Zr5Tl in Cmmm by r²SCAN → calculated band gap 0.00 eV
SnTaTe6Zr in Cm by r²SCAN+rVV10 → calculated band gap 0.00 eV
Na4HgP2 in R-3m by B3LYP → calculated band gap 2.08 eV
Bi4SiTe7 in P-3m1 by r²SCANh → calculated band gap 1.10 eV
Rh2Ta in Pnma by PBEsol → calculated band gap 0.00 eV
OPS in I4/mmm by PBEsol → calculated band gap 0.00 eV
Pb7S6Se2Sn in C2/m, (100)-plane biaxial strain: -1% by GW (G0W0 from r²SCAN) → calculated band gap 0.34 eV
Pb3Se9SrTa2 in P-3m1 by M06-2X → calculated band gap 3.25 eV